formula, symmetry, case, theory, remark, surface energy per unit area [J m-2]
rhombohedral magnesium hafnate, R3c, (02-21) surface, r2SCAN, -, 2.0
tetragonal Ca7 Ge3 N2, I4/mmm, (1 0 3) surface, r2SCAN, -, 0.6
Sr3Rh2Sn7, Cmmm, (110) surface, r2SCAN, -, 0.7
rhombohedral ordered Sc4Zr0.5Ti4.5B18, R-3m, (10-14) surface, r2SCAN, -, 3.3
tetragonal In5 Pd1 Pr1, P4/mmm, (1 1 3) surface, r2SCAN, -, 0.8
orthorhombic N2 Ta1 Zr3, Cmcm, (3 1 0) surface, r2SCAN, -, 2.2
W3Re, Pm-3n, (100) surface, r2SCAN, -, 3.5
CaFe3O5, Cmcm, (131) surface, r2SCAN, -, 0.9
cubic Cd1 O1 Sc3, Pm-3m, (1 0 0) surface, r²SCAN+rVV10, -, 1.6
tsumoite (bismuth monotelluride), -, (0001) surface, LDA, -, 0.2
Cd3BeTe4, P-43m, (110) surface, r2SCAN, -, 0.3
fluorite-type AuGa2, -, (1 1 0) surface, r2SCAN, -, 0.8
Ca5Al2Sb6, Pbam, (041) surface, r²SCAN+rVV10, -, 0.7
monoclinic Cd1 Cu2 In2 Se5, Cm, (3 1 2) surface, r²SCAN+rVV10, -, 0.5
Sr12Ga14O33, I-4, (110) surface, r2SCAN, perhaps lowered by a distortion, 0.9
cubic Nb3 V1, Fm-3m, (2 1 0) surface, r2SCAN, -, 2.4
tetragonal lithium indate, -, (1 0 1) surface, r2SCAN, -, 0.9
inverse perovskite Ba3PbO, -, (1 0 0) surface, r²SCAN+rVV10, -, 0.8
orthorhombic Al1 N1 Ti3, Cmcm, (1 3 1) surface, LDA, -, 2.6
cubic Mo7 Sn1 W24, Fm-3m, (2 1 1) surface, r2SCAN, -, 3.5
rhombohedral C3 Hf2 Nb2, R-3m, (0001) surface, PBEsol, -, 2.6
rhombohedral Ca1 Cr1 O12 P3 Ti1, R3c, (11-20) surface, r²SCAN+U, -, 1.2
hexagonal In3 Mg13, P-6m2, (0001) surface, r2SCAN, -, 0.5
TlCu2O2, Imma, (110) surface, r2SCAN, -, 0.6